DFT results

compound  symmetry  theory  result
(HBr)(Br2)  P-1  r2SCAN+rVV10  mh* at 25° from [110] 0.75 m0; mh* at 12° from [1−10] 2.2 m0; hole effective mass mh* at 8° from the (001) normal 18 m0
FrAuH3  I4/mmm  r2SCAN  in-plane (ab) hole effective mass 0.59 m0; c-axis hole effective mass 6.1 m0
Ca2PbCuF8  P-1  r2SCAN  hole effective mass mh* at 7° from [010] 2.1 m0; hole effective mass at 12° from the normal to the bc plane 3.5 m0; hole mass 11° off the c-axis 4.4 m0
Tl2FePd3S6  P-3m1  r2SCAN  in-plane (ab) hole effective mass 4.1 m0; c-axis hole effective mass 5.4 m0
Cs3RbCd2H8  P-3m1  r2SCAN  in-plane (ab) hole effective mass 3.7 m0; c-axis hole effective mass 0.69 m0
Ba2CaS3  Immm  r2SCAN+rVV10  hole mass along the b-axis 0.57 m0; hole effective mass along the a axis 1.2 m0; c-axis hole effective mass 1.6 m0
Au(NO2)(NO3)4  P2_1/c  r2SCAN+rVV10  hole mass 11° off the c-axis 13 m0
Sr3B6O11F2  P2_1  r2SCAN  hole mass along the b-axis 19 m0; effective mass of holes at 4° to the a-axis 49 m0
K3SrNi2F9  P-3m1  r2SCAN+U  in-plane (ab) hole effective mass 42 m0
Li8ThO6  R-3  r2SCAN  in-plane (ab) hole effective mass 3.2 m0; c-axis hole effective mass 2.9 m0
Cu5Cr2O2(PO4)4  C2  r2SCAN+U  hole effective mass along [10−1] 8.1 m0; hole mass along the b-axis 9.0 m0; hole effective mass mh* at 24° from the (001) normal 13 m0
LiPbYCl6  P-31c  r2SCAN+rVV10  in-plane (ab) hole effective mass 0.94 m0; c-axis hole effective mass 0.82 m0
Al(SO4)F  C2/c  r2SCAN  hole effective mass at 7° from the normal to the bc plane 2.4 m0; hole mass along the b-axis 3.3 m0; hole mass 7° off the c-axis 11 m0
Ba3AsN  C2/m  r2SCAN+rVV10  hole effective mass mh* at 28° from the (001) normal 0.23 m0; mh* at 2° from [10−1] 0.59 m0; hole mass along the b-axis 0.68 m0
CuHgMnSnSe4  I-4  r2SCAN+rVV10  in-plane (ab) hole effective mass 0.42 m0; c-axis hole effective mass 1.7 m0
K3Sb4O10(BO3)  P-1  r2SCAN  mh* at 6° from [110] 4.1 m0; mh* at 5° from [1−10] 18 m0
Ca4AcO(BO3)3  Cm  r2SCAN  mh* at 13° from [101] 1.6 m0; hole mass along the b-axis 1.8 m0; hole mass 27° off the c-axis 4.9 m0
Ti3Pt4As4  I-42m  r2SCAN  in-plane (ab) hole effective mass 0.92 m0; c-axis hole effective mass 0.99 m0
CaPbMo2O8  P-3m1  r2SCAN  in-plane (ab) hole effective mass 4.1 m0; c-axis hole effective mass 1.0 m0
ScHBrCl  P-6m2  r2SCAN+rVV10  in-plane (ab) hole effective mass 1.9 m0; c-axis hole effective mass 2.8 m0
C14H18N2S6  P-1  r2SCAN+rVV10  mh* at 13° from [110] 1.6 m0; mh* at 14° from [1−10] 6.8 m0
LiCa2TcN4  Pmn2_1  r2SCAN  hole mass along the b-axis 4.7 m0; c-axis hole effective mass 6.8 m0; hole effective mass along the a axis 11 m0
BaSeO3  P2_1/m  r2SCAN  effective mass of holes at 23° to the a-axis 1.5 m0; hole effective mass mh* at 23° from the (001) normal 2.0 m0; hole mass along the b-axis 5.8 m0
Sn2BrCl3  C2/m  r2SCAN+rVV10  mh* at 13° from [101] 2.3 m0; hole mass along the b-axis 4.5 m0; mh* at 10° from [10−1] 5.2 m0